Computed values

## vacancy-ordered double perovskite Rb2ZrCl6 in Fm-3m, (111) surface, 17.5 Å film
HSE06 hybrid DFT results
EA: 2.81 eV

## ordered InSe₀.₅S₀.₅ in Pmn2₁, (110)-oriented surface, 11.4 Å film
HSE12 results
EA: 4.60 eV

## SrB₂C₂ in P4/mbm, (100)-oriented surface, 5.4 Å film
r2SCAN+D3(BJ)-ATM+SOC results
EA: 2.58 eV

## Sc₂GeTe₄ in I-4m2, (100)-oriented surface, 5.8 Å film
r2SCAN meta-GGA results
EA: 4.13 eV

## Bi₅Sb₇ in Cm, (010)-oriented surface, 6.6 Å film
PBEsol+D3(BJ) results
EA: 4.38 eV

## rutile magnesium fluoride, (110)-oriented surface, 13.1 Å film
HSE12 results
EA: 2.18 eV

## LaH2Cl in R-3m, sheet, 2 layers
rVV10 results
EA: 4.11 eV

## TlCO₂H, (001) surface slab, about 9 Å thick, with Se for the outermost O
r2SCAN meta-GGA results
EA: 3.59 eV

## In₂Ga₂AsSb₃ in P3m1, (11-20)-oriented surface, 4.4 Å film
DFT (PBEsol) results
EA: 3.75 eV

## PbSnSe2 in R-3m, (11-20) surface, 8.5 Å film
r2SCAN meta-GGA results
EA: 3.53 eV

## vanadium(III) oxyfluoride (VOF) in P4₁2₁2, (001)-oriented surface, 9.1 Å film
HSE06 hybrid DFT results
EA: 3.13 eV

## Al₄GaP₃As₂ in Cm, (010)-oriented surface, 7.8 Å film
TASK results
EA: 3.75 eV